{"formula": "rhombohedral InSnCl3", "sg": "R3c, No. 161", "xc": "r²SCAN+rVV10", "calculated direct gap Eg,dir with spin-orbit coupling included [eV]": 3.22}
{"formula": "tetragonal Ho5Au2Bi", "sg": "I4/mcm, No. 140", "xc": "r²SCAN", "electron count per formula unit in the interstitial region": 0.12}